CdSe₃Zn₂ (space group P2₁/m) was studied in r2SCAN+D4, where its calculated min. direct gap equals 1.621 eV.